* amorphous InGaZnO4 of low density (5.53 g/cm³), O atom (of a hydroxyl; neighbours In at 2.13 Å (which has 4 O), In at 2.25 Å (6 O), In at 2.40 Å (6 O); H at 0.978 Å; 0.98 Å from the defect) at an O vacancy holding two H (charge +2; as one H on metal and a hydroxyl; the missing O was bonded to 2 In and 2 Zn; nearest metals In at 1.9 Å, In at 2.1 Å, Zn at 2.4 Å, Zn at 3.1 Å and Ga at 3.6 Å): r²SCAN ΔSCF (remark: a learned potential made the glass; without the cell's charged background, about 0.2 eV higher per unit of positive charge) core-level O 1s binding-energy shift (relative to its element's mean in the defect-free film) 1.75 eV
* OH-terminated α-cristobalite SiO2(101) bearing 4.9 single Si–OH groups per square nanometer, O atom (in C13H17HfO; bonded to C and Hf; accepting 2 H bonds from O) of the adsorbed product of the step O-H* + Hf(MeCp)2Me(OMe) → O-Hf(MeCp)2(OMe)* + CH4, surface coverage 0.61 nm⁻²: r²SCAN ΔSCF on r²SCAN+rVV10 geometries (remark: not checked against measurements; the product may have lower forms) core-level O 1s binding-energy shift (relative to O bonded to C and Hf in gaseous Hf(MeCp)2Me(OMe)) 0.66 eV, initial-state part of the O 1s shift (relative to O bonded to C and Hf in gaseous Hf(MeCp)2Me(OMe)) 1.27 eV, final-state (screening) part of the O 1s shift (relative to O bonded to C and Hf in gaseous Hf(MeCp)2Me(OMe)) -0.61 eV